Computed values

LDA predicts that the Al_Si defect (site 9 of 9) in ordered Ge0.1Si0.9 (R3m) (substitution level 1/36) (remark: doubtful) has a net spin moment of the cell of 0.411 μB and a largest spin moment on one atom of 0.021 μB.

LDA predicts that the Cd_Ga defect in Ga3N8Nb3 (P-6) (substitution level 1/6) has a lattice constant a of 8.482 Å, a lattice constant c of 3.278 Å, a mean distance from the doped site to its 4 nearest neighbours of 2.148 Å and a change in volume per atom of 2.344 %.